1. HfZrO4 (HZO) (Pc), fluorine–vacancy complex (F_O–v_O), polar orthorhombic phase, Hf and Zr in alternate (001) planes, charge 0, spin 1/2, on the O site with 2 Hf and 1 Zr at a mean 2.11 Å and the O site with 2 Hf and 2 Zr at a mean 2.19 Å, about C1 symmetry, nucleus: Zr with 7 O at 2.03 to 2.30 Å, 3.56 Å from the atom with the most spin: DFT-HSE06 (remark: hardly checked against measurements for such a metal; the orbital term is left out, and may be large; the isotropic part lacks core polarization) ⁹¹Zr anisotropic hyperfine coupling constant b (A∥ = a + 2b) -0.51 MHz
2. monoclinic zirconia (P21/c), chlorine at the oxygen position, charge 0, spin 1/2, on the O site with 3 Zr at a mean 2.09 Å, about C1 symmetry, nucleus: Zr with 7 O at 2.03 to 2.32 Å, 4.02 Å from the atom with the most spin: PBEsol on HSE06 geometries (remark: hardly checked against measurements for such a metal; the orbital term is left out, and may be large; the isotropic part lacks core polarization) ⁹¹Zr anisotropic hyperfine coupling constant b (A∥ = a + 2b) 1.29 MHz